DFT results

AlSb (F-43m) with Cd on 6.25% of the Al sites (1.1×10²¹ cm⁻³), periodic array of neutral dopants, at the undoped r2SCAN+rVV10 lattice, no spin-orbit coupling
functional: TASK on r2SCAN geometries
remark: not checked against measurements
depth of the Fermi level below the VBM (pristine host, same hole density, compensating jellium): 0.283 eV